Calculated properties

[RPBE] LiAuCo2O4 (C2/m, monoclinic) (remark: doubtful): directionally averaged hole effective mass (harmonic mean) = 1.080 m0